Computed values

r²SCAN gives AZTS (Ag$_2$ZnSnS$_4$) (Pmc2$_1$) an enthalpy of formation of -0.46 eV atom⁻¹.
HISS predicts that Y2PtNi3Si4 (P-4m2) has an electronic DOS in a window of about ±0.4 eV centered on the Fermi energy of 0.343 states/eV per atom.
PBEsol+DMFT gives a neutral vacancy on the O sublattice (V$_\text{O}$) (next to 2 Hf and 1 Nb) in titanium hafnium niobium oxide (TiHf$_2$NbO$_8$) (Cmmm) (periodic cell with 24 atoms) (remark: doubtful: the cell's symmetry or starting geometry may have kept it from a lower structure) a max. long-lived d moment (PM state) of 0.933 μ_B and a largest instantaneous d-shell magnetic moment of 1.389 μ_B.
r²SCAN gives a neutral vacancy on the S sublattice (V$_\text{S}$) (next to 6 Pb) in PbSnSSe (R3m) (32-atom host supercell, chemical potentials taken from the elemental phases) (remark: doubtful: it includes the strain energy of another functional's geometry) an E$_f$ of 2.32 eV.